* Ru at the symmetric Σ11 (113)[1$\bar{1}$0] tilt GB in face-centered cubic Cu, 1.18 at/nm² of solute: r²SCAN (remark: this method missed its lab check; the solute's site lies off the boundary plane) solute segregation energy from its most stable site in bulk Cu to the most favourable segregation site (negative for exothermic segregation) 0.00 eV
* the reaction cyclo[C(CH2CH3)CH2CH2CHCH]* → EtCpH* + H* on Co(0001), EtCpH: 1-ethylcyclopentadiene: harmonic transition-state theory on optB88-vdW//rev-vdW-DF2 (remark: the same calculation in rev-vdW-DF2 missed its lab check on barriers) log10 of the forward rate coefficient in s⁻¹ at 200 °C 10.2, log10 of the forward rate coefficient in s⁻¹ at 300 °C 10.7, log10 of the forward rate coefficient in s⁻¹ at 400 °C 11.1, common logarithm of the rate constant of the back reaction in s⁻¹ per site, at 300 °C and unit coverages 7.4
* tungsten silicide (WSi$_{2}$) (I4/mmm), free-standing (110) slab, 2.27 nm thick,, 10 monolayers: r²SCAN (remark: not checked against measurements) excess energy with respect to bulk at 0 K 0.179 eV atom⁻¹, surface excess energy based on nominal area at 0 K 2.43 J/m2
* *MoO$_{2}$Cl$_{2}$ → *MoOCl$_{2}$ + *O over Mo(110): rev-vdW-DF2 (remark: this method missed its lab check; the saddle has no imaginary mode on a rigid slab; it probably has a faster way to split; further bonds break past the saddle) forward barrier E$_{a}$,fwd, referenced to the adsorbed reactant 0.29 eV, transition-state energy relative to the gas-phase reactant -4.70 eV
* HF-induced splitting of the Si–N bond in a water-solvated silicon nitride cluster (Si(OH)$_{3}$-NH$_{2}$), extra explicit waters: 3, etchant: 1 M, mechanism: associative: ωB97M-V/SMD//B3LYP-D4 (remark: this method missed its lab check; ωB97M-V's Si-N barriers are far below those from measured etch rates) gas-phase electronic component of the free-energy barrier at 25 °C 99.5 kJ/mol, solvation part of ΔG$_{act}$ (continuum model, T = 25 °C) -70.2 kJ/mol, ΔZPE‡ at 25 °C -11.0 kJ/mol, thermal enthalpy contribution to the Gibbs free energy of activation at 25 °C 2.3 kJ/mol, entropy correction (-TΔS) to the Gibbs activation energy at 25 °C -4.2 kJ/mol
* ligand-exchange pathway from MoOCl$_{4}$ + Zn(C$_{2}$H$_{5}$)$_{2}$ to MoO(C$_{2}$H$_{5}$)Cl$_{3}$ + Zn(C$_{2}$H$_{5}$)Cl in the gas phase: transition-state theory with Eckart tunneling on PW6B95-D3(BJ)//ωB97X-D3(BJ) (ωB97X-V for some structures) (remark: not checked against measurements; overstated, as the saddle lies below the reactants) log10 of the high-pressure-limit rate constant (cm³ molecule⁻¹ s⁻¹) at 100 °C -11.7, log10 of the high-pressure-limit rate constant (cm³ molecule⁻¹ s⁻¹) at 200 °C -12.5, log10 of the high-pressure-limit rate constant (cm³ molecule⁻¹ s⁻¹) at 300 °C -12.9, log10 of the high-pressure-limit rate constant (cm³ molecule⁻¹ s⁻¹) at 400 °C -13.2
* bond cleavage in gaseous TeHBr⁻ yielding TeBr⁻ and a neutral H atom: ωB97M-V//ωB97X-D3(BJ) (remark: not checked against measurements) 0 K dissociation energy 2.04 eV
* dissociation of adsorbed CH$_{3}$NH$_{2}$ into adsorbed CH$_{2}$NH$_{2}$ and H on Ni/Si-terminated NiSi(010) (b < a < c setting): rev-vdW-DF2 r(C···H) of the scissile bond in the transition structure 1.60 angstrom, magnitude of the imaginary frequency at the transition state in the rigid-slab approximation 969 1/cm, Bader charge on the adsorbate in the transition state (net) -0.26 e, E$_{ZPE}$(TS) − E$_{ZPE}$(IS) -0.16 eV
* CH$_{3}$CH(CH$_{3}$)NC(CH$_{3}$)NC(CH)CH$_{3}$/NiAl(110) with mixed Al/Ni termination: rev-vdW-DF2 shortest C-Al distance (adsorbate C, surface Al) 2.00 angstrom, shortest C-Ni distance (adsorbate C, surface Ni) 2.08 angstrom, shortest N-Al distance (adsorbate N, surface Al) 1.97 angstrom, shortest N-Ni distance (adsorbate N, surface Ni) 2.13 angstrom, length of the longest C-C bond within the adsorbed species 1.53 angstrom, largest C-N bond length inside the adsorbate 1.48 angstrom
* sublimation of 2 PbBr$_{2}$(s) to Pb$_{2}$Br$_{4}$(g), chain structure, space group Pnma, 4 formula units per primitive cell: r²SCAN+rVV10//rev-vdW-DF2 (remark: the same calculation in rev-vdW-DF2 missed its lab check on differences between like compounds) static-lattice sublimation energy 236.7 kJ/mol, enthalpy change on sublimation at 298 K 231.8 kJ/mol
* SiCl$_{3}$I adsorbed on CsCl-type RuSi(110) with Ru/Si termination: RPBE//rev-vdW-DF2 (remark: the same calculation in rev-vdW-DF2 missed its lab check) adsorption energy, with more negative values meaning stronger binding 0.30 eV, E$_{f}$ (vs. HCl(g), SiH$_{4}$(g), HI(g), H$_{2}$(g)) -2.31 eV
* a-InGaZnO (In:Ga:Zn = 5:1:6), O atom (bonded to 2 In and 2 Zn; to 2 In and 1 Zn without the defect; 3.29 Å from the defect) at an O vacancy holding one H (charge -1; as H on metal; the missing O was bonded to 3 In; nearest metals In at 1.9 Å, In at 2.2 Å, In at 2.4 Å, In at 2.5 Å and Ga at 3.6 Å): HSE06 on r²SCAN geometries (remark: such values missed their lab check; a learned potential made the glass; it may ionize in a larger cell; metals trap two of the electrons, and in HSE06 such forms are almost never as stable as charge +1; includes a lasting rearrangement of the glass) C_Q(¹⁷O) 4.16 MHz